ordered Na0.5K0.5Cl [P4/mmm], neutral K self-interstitial (K_i), 32 atoms per supercell, pure elements as reference by PET-OMat-S+D3(BJ) (machine-learned potential) → defect formation energy 0.5 eV
ordered K0.8Na0.2Cl [C2/m], neutral Li interstitial defect (Li_i), 30 atoms per supercell, pure elements as reference by DFT (r2SCAN) (remark: doubtful: it includes the strain energy of another functional's geometry) → defect formation energy 2.0 eV
KCo2In9 [P6/mmm], neutral vacant Co site (Va_Co), 24 atoms per supercell, pure elements as reference by PET-OMat-S (machine-learned potential) → defect formation energy 0.4 eV
ordered Si0.5Ge0.5 [P1], neutral Ge self-interstitial (Ge_i), 36-atom cell, Ge-rich growth conditions by PET-OMat-S (machine-learned potential) → defect formation energy 2.9 eV
In3PAsSb [Pm], neutral As antisite on the In site (As_In) (site 1 of 6), 24 atoms per supercell, pure elements as reference by LAK (remark: doubtful: it includes the strain energy of another functional's geometry) → defect formation energy 1.7 eV
Cs2Tl2Cl3F3 [R3m], neutral Tl vacancy (site 2 of 2), 30-atom cell, from the pure elements by DFT (r2SCAN) (remark: doubtful: it includes the strain energy of another functional's geometry) → defect formation energy 3.6 eV
ordered ZnS0.6Se0.4 [Cm], neutral vacant S site (Va_S) (site 2 of 3), 30 atoms per supercell, pure elements as reference by DFT-PBEsol → defect formation energy 3.8 eV
TiMoS2Se2 [P3m1], neutral Mo self-interstitial (Mo_i), 24 atoms per supercell, pure elements as reference by PET-MAD-S 1.6 (machine-learned potential) (remark: doubtful: it includes the strain energy of another functional's geometry) → defect formation energy -0.9 eV
LiBiO3 [R-3], neutral Li self-interstitial (Li_i), 40 atoms per supercell, pure elements as reference by r2SCAN+rVV10 → defect formation energy -2.5 eV
stumpflite (PtSb), neutral B interstitial defect (B_i), 32-atom cell, Sb-rich growth conditions by MACE-MPA-0 (machine-learned potential) → defect formation energy 2.3 eV
MoN [P6_3/mmc], neutral vacant Mo site (Va_Mo) (site 1 of 2), 32-atom cell, Mo-rich growth conditions by SevenNet-0 (machine-learned potential) → defect formation energy 0.9 eV
Mg2SnSiN4 [I-4], neutral Mg vacancy (site 1 of 2), 32-atom cell, from the pure elements by revPBE (remark: doubtful: it includes the strain energy of another functional's geometry) → defect formation energy 5.3 eV
GaAl4As5 [Cm], neutral H interstitial, 30-atom cell, from the pure elements by DFT-PBE → defect formation energy 1.7 eV
Al2Ni [P-3m1], neutral vacant Al site (Va_Al), 27-atom cell, Ni-rich growth conditions by MACE-MPA-0 (machine-learned potential) → defect formation energy 0.9 eV
2H-MoTe2 [P6_3/mmc], neutral vacant Mo site (Va_Mo), 24-atom cell, Mo-rich growth conditions by DFT (LDA) → defect formation energy 3.0 eV
HfTi2Si3C6 [P31m], neutral vacant Si site (Va_Si), 36 atoms per supercell, pure elements as reference by PET-OMat-S (machine-learned potential) → defect formation energy 6.8 eV
ordered In0.6Al0.4P0.6As0.4 [Cm], neutral Al antisite on the In site (Al_In) (site 1 of 3), 30 atoms per supercell, pure elements as reference by PBEsol+D3(BJ) (remark: doubtful: it includes the strain energy of another functional's geometry) → defect formation energy -0.5 eV
ordered Sn0.75Si0.25O2 [Cmmm], neutral O self-interstitial (O_i), 24 atoms per supercell, pure elements as reference by DFT-PBEsol → defect formation energy 2.0 eV
rutile VO2, neutral H interstitial defect (H_i), 24-atom cell, O-rich growth conditions by DFT-PBE → defect formation energy -0.3 eV
Cu3P [P-3c1], neutral vacant Cu site (Va_Cu) (next to 9 Cu and 3 P), 24-atom cell, P-rich growth conditions by DFT-PBE → defect formation energy -0.1 eV
ordered CuIn0.5Al1.5 [Fmm2], neutral In antisite on the Cu site (In_Cu), 36 atoms per supercell, pure elements as reference by PET-MAD-S 1.6 (machine-learned potential) → defect formation energy 1.8 eV
ordered Ba0.5Sr0.5TiO3 [P4mm], neutral vacant O site (Va_O) (site 1 of 4), 30 atoms per supercell, pure elements as reference by DFT-PBEsol → defect formation energy 5.3 eV
In2GaSb3 [P3m1], neutral vacant Sb site (Va_Sb) (next to 3 Ga and 1 In), 24 atoms per supercell, pure elements as reference by PBE+D3(BJ) (remark: doubtful: it includes the strain energy of another functional's geometry) → defect formation energy 2.3 eV
ordered In0.5Ga0.5P0.5As0.5 [Cm], neutral P antisite on the As site (P_As) (next to 1 Ga and 3 In), 36 atoms per supercell, pure elements as reference by DFT (r2SCAN) (remark: doubtful: it includes the strain energy of another functional's geometry) → defect formation energy 0.0 eV
IrCo [R-3m], neutral vacant Co site (Va_Co), biaxial ε_∥ = -1.5% in (0001) ({111} in cubic indices), 32 atoms/cell, Ir-rich chemical potentials by DFT-PBE (remark: not the ground state) → defect formation energy 1.7 eV
LaYTa2O8 [P2], neutral vacant O site (Va_O) (site 2 of 4), 24 atoms per supercell, pure elements as reference by MACE-MPA-0 (machine-learned potential) → defect formation energy 6.3 eV
ScCdAlO4 [R3m], neutral vacant Cd site (Va_Cd), 28 atoms per supercell, pure elements as reference by DFT-PBEsol → defect formation energy 4.7 eV
ordered Al0.5Ga0.5As0.25P0.25Sb0.5 [Pm], neutral vacant Sb site (Va_Sb) (site 2 of 2), 32 atoms per supercell, pure elements as reference by MACE-MPA-0 (machine-learned potential) → defect formation energy 1.8 eV
Bi2In2As3Br3, neutral Br vacancy (site 1 of 3) in a sheet, 20-atom cell, from the pure elements by MACE-MPA-0 (machine-learned potential) (remark: doubtful: it includes the strain energy of another functional's geometry) → defect formation energy 1.7 eV
Pt3NiGeSi3 [Pm], neutral Si antisite on the Ge site (Si_Ge), 32 atoms per supercell, pure elements as reference by vdW-DF-cx (remark: doubtful: it includes the strain energy of another functional's geometry) → defect formation energy -0.5 eV
PtNiSi2 [P4mm], neutral vacant Pt site (Va_Pt), 32 atoms per supercell, pure elements as reference by WC (remark: doubtful: it includes the strain energy of another functional's geometry) → defect formation energy 1.8 eV
Cs2RbI3 [I4/mmm], neutral Rb antisite on the Cs site (Rb_Cs), 30 atoms per supercell, pure elements as reference by DFT (LDA) → defect formation energy 0.1 eV